First-principles data

| formula | space group | case | theory | remark | p contribution to the site's PAW-sphere spin magnetisation [electrons] |
|---|---|---|---|---|---|
| alpha-aluminum(III) oxide | R-3c | nitrogen substituting for oxygen neighboring gallium substituting for aluminum (N_O–Ga_Al), charge 0, spin 1/2, about C1 symmetry, nucleus: N with 1 Ga at 1.89 Å and 3 Al at 1.89 to 2.03 Å, part of the defect and with the most spin | HSE06 | - | 0.529 |
| HfO2 | Pca21 | Si on Hf's site next to interstitial O, charge +1, spin 1/2, about C1 symmetry, nucleus: O with 3 Hf at 1.99 to 2.07 Å, 2.38 Å from the atom with the most spin | HSE06 | the electron may be partly the host's own | 0.028 |